{"formula": "amorphous Ga-Zn oxide (Ga:Zn = 5:1)", "case": "O atom (bonded to 3 Ga; 3.41 Å from the defect) at interstitial H (charge -1; as a hydroxyl; nearest metals Ga at 2.5 Å, Ga at 2.5 Å, Ga at 2.5 Å, Zn at 2.6 Å and Ga at 3.2 Å)", "xc": "LAK on r²SCAN geometries", "remark": "such values missed their lab check; a learned potential made the glass; metals trap two of the electrons", "quadrupole coupling C_Q of ¹⁷O [MHz]": 4.32}